Calculated properties

Calculations on BiPd (P21/c) with SCAN (remark: doubtful: it includes the strain energy of another functional's geometry) yield an energy of formation of -0.22 eV per atom.

With GGA-PBEsol, we obtain for GaAlN2 (P3m1, no. 156) an energy of formation of -1.07 eV per atom.

Calculations on CdZnO2 (P3m1, no. 156) with rev-vdW-DF2 (remark: doubtful: it includes the strain energy of another functional's geometry) yield an energy of formation of -1.30 eV per atom.

Calculations on InGaAlSb3 (Imm2, no. 44) with PET-MAD-S 1.6 (machine-learned potential) yield an energy of formation of -0.23 eV per atom.

With r²SCAN, we obtain for BaPd2P2 (P4/mmm, no. 123) an energy of formation of -0.90 eV per atom.

With GGA-PBE, we obtain for SiGe (P3m1, no. 156) an energy of formation of 0.02 eV per atom.

Calculations on antiperovskite Co3ZnC with GGA-PBEsol yield an energy of formation of -0.07 eV per atom.

With GGA-PBEsol, we obtain for ScGaN2 (P3m1, no. 156) an energy of formation of -1.12 eV per atom.

Calculations on PbGe11 (P3m1, no. 156) with PET-MAD-S 1.6 (machine-learned potential) yield an energy of formation of 0.09 eV per atom.

Calculations on SnZnS2 (P-6m2, no. 187) with LDA (remark: doubtful: it includes the strain energy of another functional's geometry) yield an energy of formation of -0.46 eV per atom.

With PBE+D3(BJ), we obtain for HfTaSe4 (C2/m) an energy of formation of -1.04 eV per atom.

With optB86b-vdW, we obtain for TaPtS4 (P2/m, no. 10) (remark: doubtful: it includes the strain energy of another functional's geometry) an energy of formation of -0.72 eV per atom.